Calculated properties

| compound | space group | case | method | average nearest-neighbour interatomic distance [Å] | average of the 8 shortest interatomic distances from the Ta site [Å] |
|---|---|---|---|---|---|
| Cr5 Ta1 | Cmmm | fixed VCr5 cell | GGA-PBEsol | 2.382 | 2.495 |